Computed values

formula	case	method	outward z-displacement of Mo at time 14.56 fs [Å]	outward z-displacement of Mo at time 27.2 fs [Å]	outward z-displacement of Mo at time 44.22 fs [Å]	outward z-displacement of Mo at time 63.65 fs [Å]	outward z-displacement of Mo at time 82.48 fs [Å]	outward z-displacement of Mo at time 112.13 fs [Å]
initially adsorbate-free Mo(110) slab with S added at an areal density of 1.2 nm⁻²	recoil ejection of Mo from the surface, outward normal kick of 7.748 eV, Mo site with 10 Mo-Mo and 1 Mo-S bonds to the surface, 1.66 Å down from the uppermost atom, 0.84 nm² surface cell at 0 K, one trajectory	r2SCAN molecular dynamics	0.56	1.01	1.54	2.07	2.51	3.06